First-principles data

Fe4Zn9 (space group I-43m) was studied in r²SCAN+DMFT at 600 K with a fixed double counting, paramagnetic, with an assumed rate for phonons, where its electrical resistivity at 600 K from dynamical mean-field theory equals 169 micro-ohm cm.
Ti3MnMg2O8 (space group R-3m, No. 166) (double counting: following, bands: pbesol, kelvin: 600) was studied in PBEsol+DMFT at 600 K, paramagnetic, with an assumed rate for phonons (remark: with mostly assumed scattering), where its electrical resistivity at 600 K from dynamical mean-field theory equals 359 micro-ohm cm and its DMFT Seebeck coefficient at 600 K equals -75 uV/K.
Within r²SCAN+DMFT at 600 K, paramagnetic, with an assumed rate for phonons, four-layer hexagonal RuBaO3 (double counting: following, bands: r2scan, kelvin: 600) is found to have an electrical resistivity at 600 K from dynamical mean-field theory of 272 micro-ohm cm.
Within r²SCAN+DMFT at 600 K with a fixed double counting, paramagnetic, with an assumed rate for phonons, isoferroplatinum (Pt3Fe) (double counting: fixed, bands: r2scan, kelvin: 600) (remark: with mostly assumed scattering) is found to have an electrical resistivity at 600 K from dynamical mean-field theory of 44 micro-ohm cm and a DMFT Seebeck coefficient at 600 K of 14 uV/K.
Within r²SCAN+DMFT at 600 K with a fixed double counting, paramagnetic, with an assumed rate for phonons, Sn2Co3V2 (space group P-4m2, No. 115) (remark: with mostly assumed scattering) is found to have an electrical resistivity at 600 K from dynamical mean-field theory of 273 micro-ohm cm.